According to PBEsol, Si: silicon with 1 N and 2 O added, and 2 Si removed, in charge state −1, structure 701d43 has a relative energy (starting structure = 0) of 0.04 eV.